DFT results

| compound | symmetry | method | remark | energy of mixing from PbTe and PbS in the Fm-3m structure [meV/atom] |
|---|---|---|---|---|
| Pb2TeS | P4/mmm | LAK | doubtful: the cell and its end members may not have kept one structure | 89.65 |